DFT results

When Al2Rh3Ti(001) surface in #67 (sites: 2) is calculated with RPA, on RPBE's structures, the adsorption energy of CO in the RPA is -0.92 eV.

When NiGe2(111) surface in #225 (sites: 2) is calculated with RPA, on RPBE's structures, the adsorption energy of CO in the RPA is -0.26 eV.

We ran RPA, on RPBE's structures on Ga2RuNi(111) surface in #123 (sites: 2) and found that its adsorption energy of CO in the RPA is -1.80 eV.

When Mo2ZrC2(0001) surface in #166 (sites: 2) is calculated with RPA, on RPBE's structures, the adsorption energy of CO in the RPA is -1.72 eV.